First-principles data

We ran PBEsol on SrYAl4 (space group I-4m2) and found that its volume is 24.1 A^3/atom.
We ran r2SCAN+D3(BJ)-ATM on Sc2GaAl3P6 (space group P31m, trigonal) and found that its volume is 22.1 A^3/atom.
When Na3AsS4 (space group I-43m, cubic) is calculated with PBEsol+D3(BJ), the volume is 19.9 A^3/atom.
We ran HSE06 on Nb2GaAl3 (space group R-3m, rhombohedral) (at 3 GPa) and found that its volume is 15.2 A^3/atom.
We ran optB88-vdW on LuMoO4Br (space group P-1, triclinic) and found that its volume is 17.4 A^3/atom.
When Zr3CdC (space group Pm-3m, cubic) is calculated with PET-MAD-S 1.6 (machine-learned potential), the volume is 18.9 A^3/atom.
We ran r2SCAN+SOC on Hf7TiN4 (space group Imm2, orthorhombic) and found that its volume is 15.0 A^3/atom.
When Na5PS (space group P4/mmm, tetragonal) is calculated with SOGGA, the volume is 21.7 A^3/atom.